First-principles data

SrBi2O6 (space group P-31m, trigonal), Ru_Bi, 1/6 substitution
functional: TM
energy of substitution: 0.0 eV

CaRh3GaGe (space group P-6m2)
functional: HSE06
N(E) within ~0.4 eV of EF: 0.356 states/eV per atom